Computed values

formula	space group	case	theory	remark	result	measured
B2 MnPd	No. 221	+5.4% shear strain between [110] and [001]	r2SCAN	not the ground state	calculated band gap Eg 0.00 eV	unstrained MnPd (P4/mmm): band gap 0 eV (metallic, no gap)
Y4Ga2Al	R-3m	-	HSE06	-	D(E) averaged from about 0.2 eV below to about 0.2 eV above EF 0.754 states/eV per atom	-
orthorhombic Ti2Sn	No. 65	-	HSE06	-	frequency of the lowest Γ-point optical mode (negative values denote imaginary frequencies) 110.2 cm⁻¹	-
cubic YAlF6	No. 225	+3% biaxial strain in the (001) plane	revTPSS	-	energy difference ΔE with respect to the unstrained lattice 18.39 meV atom⁻¹; direction-averaged in-plane stress σip (positive for tension) 6.536 GPa	-